DFT results

With HSE06, we obtain for CdKRbO2 (space group I4mm, tetragonal) a lattice parameter a of 4.047 Å, a unit-cell parameter c of 14.39 Å, a ρ of 3.788 g cm⁻³, a mean nearest-neighbour distance of 2.282 Å and an average distance from Rb to its 5 nearest neighbors of 2.876 Å.

Calculations on Ca4SrBaSeTe5 (space group Cm, monoclinic) (1:1 superlattice) with LC-ωPBE yield a calculated energy band gap of 6.7 eV.

Calculations on AgAu2RhMg4 (space group R-3m, rhombohedral) with PBEsol yield a formation energy per atom of -0.5 eV per atom.

With PBEsol, we obtain for Ni2Cu2RhTi (space group P-4m2, tetragonal) (2:2 superlattice) a shear modulus (VRH average) of 96.57 GPa, a Hill-averaged Young's modulus of 251.3 GPa, a Poisson's ratio from the Hill-averaged bulk and shear moduli of 0.301, an isotropic aggregate VP of 6.097 km s⁻¹, a transverse wave speed cT in a polycrystalline solid of 3.251 km s⁻¹ and an elastic Debye temperature θD of 472.7 K.

Calculations on RuAlMo4N2 (space group P-6m2, hexagonal) (2:2 superlattice) with r2SCAN yield a ρ of 8.892 g cm⁻³, a mean nearest-neighbour distance of 2.310 Å, a lattice parameter a of 2.821 Å, a unit-cell parameter c of 29.26 Å, an average distance from Ru to its 12 nearest neighbors of 2.780 Å and an average distance from Al to its 12 nearest neighbors of 2.801 Å.

Calculations on SnInPt2Ba2Ge4 (space group P4mm, tetragonal) (2:2 superlattice) with HSE06 yield a formation energy per atom of -0.7 eV per atom.

Calculations on ZrLaP2 (space group R-3m, rhombohedral) with PBEsol yield an electronic density of states near the Fermi level (within about 0.4 eV) of 0.381 states/eV per atom.

Calculations on Al3RhCoMo (space group Pmma, orthorhombic) (2:2 superlattice) with SevenNet-l3i5 (machine-learned potential) yield a compression modulus of 185 GPa.